Simulation summary

Task: estimate the r²SCAN result for a Zn atom (bonded to 4 O; 3.42 Å from the defect) at interstitial H (charge +1; as a hydroxyl; nearest metals Zn at 2.6 Å, In at 2.7 Å, In at 2.8 Å, Ga at 3.2 Å and Ga at 3.2 Å) in amorphous InGaZnO4 with a low mass density of 5.53 g cm⁻³ (remark: not checked against measurements; a learned potential made the glass; includes a lasting rearrangement of the glass; without the cell's charged background, about 0.2 eV higher per unit of positive charge; with the core hole its sign may differ).
Answer: initial-state Zn 1s core-level binding energy shift relative to the Zn average in the defect-free film 0.68 eV and initial-state chemical shift of the Zn 1s XPS binding energy from the same atom's defect-free value 0.45 eV